At the MACE-MPA-0 (machine-learned potential) level, AuPt₃ (1 1 1) (space group Pm-3m) (11.6 Å film) shows a γ_surf of 1.29 J/m².

At the DFT-PBEsol level, potassium thioantimonate (0 0 1) (space group I-43m) (15.3 Å film) shows a γ_surf of 0.25 J/m².

According to DFT-PBEsol, NiPdSi₂ (0 1 0) (space group Pmc2₁) (17.5 Å film) has a γ_surf of 2.05 J/m².

At the DFT-PBEsol level, B2 FeCo (1 1 0) (4.0 Å film) shows a γ_surf of 2.57 J/m².

According to PET-MAD-S 1.6 (machine-learned potential), the (100) surface of Cu2TlSe2 (space group I4/mmm) (5.7 Å film) has a γ_surf of 0.41 J/m².

At the PET-OMat-S (machine-learned potential) level, the (11-20) surface of AlBNP (space group P3m1) (9.5 Å film) shows a γ_surf of 1.23 J/m².

According to PET-MAD-S 1.6 (machine-learned potential), Si₃CGe₂ (11-20) (space group P3m1) (7.3 Å film) has a γ_surf of 0.80 J/m².

At the PET-OMat-S (machine-learned potential) level, the (101) surface of RhCo2Pt3 (space group P4/mmm) (10.6 Å film) shows a γ_surf of 2.13 J/m².

According to PET-OMAD-S (machine-learned potential), a (0001)-oriented surface of geikielite (magnesium titanate) (9.2 Å film) has a γ_surf of 1.10 J/m².

At the PET-OMat-S (machine-learned potential) level, NiHI (11-20) (space group P6₃/mmc) (11.1 Å film) shows a γ_surf of 0.22 J/m².

According to DFT-PBE, GeSiO₄ (0 1 0) (space group Cmmm) (12.3 Å film) (remark: doubtful: it includes the strain energy of another functional's geometry) has a γ_surf of 0.87 J/m².

According to EAM (force field), L10 FeNi (1 0 1) (space group P4/mmm) (8.2 Å film) has a γ_surf of 1.76 J/m².

According to DFT-r2SCAN, SnCdPt₂ (11-20) (space group P-6m2) (6.2 Å film) (remark: doubtful: it includes the strain energy of another functional's geometry) has a γ_surf of 1.06 J/m².

According to DFT-PBE, TiHfN₂ (0 1 0) (space group Pmmn) (6.6 Å film) has a γ_surf of 1.43 J/m².

At the DFT (LDA) level, ScAuO₂ (10-10) (space group P6₃/mmc) (13.9 Å film) (remark: doubtful: it includes the strain energy of another functional's geometry) shows a γ_surf of 0.94 J/m².

At the DFT-PBE level, AlGaInAs₃ (11-20) (space group P3m1) (8.3 Å film) shows a γ_surf of 0.51 J/m².